Computed values

the gas-phase dissociative ionization e⁻ + MoCp2H → MoCp2⁺ + H + 2 e⁻ was studied in r²SCAN-D4//ωB97X-D3(BJ) (remark: not checked against measurements), where its 0 K thermochemical limit for the reaction equals 8.51 eV.

Within r²SCAN+rVV10, a free-standing (001) film of 6 cation layers cut from monoclinic (P21/c) Hf0.5Zr0.5O2 (Hf and Zr in alternate planes, with 4 H2O taken up on each face per 27 Å² cell) (remark: not checked against measurements; some molecules are loosely bound and turn easily; sensitive to the arrangement of H) is found to have a mean Bader charge of the cations in cation layer 1 from the higher-vacuum-level face of 2.67 e, a mean Bader charge of the cations in cation layer 2 from the higher-vacuum-level face of 2.66 e, a mean Bader charge of the cations in cation layer 3 from the higher-vacuum-level face of 2.66 e, a mean Bader charge of the cations in cation layer 4 from the higher-vacuum-level face of 2.66 e, a mean Bader charge of the cations in cation layer 5 from the higher-vacuum-level face of 2.67 e and a mean Bader charge of the cations in cation layer 6 from the higher-vacuum-level face of 2.68 e.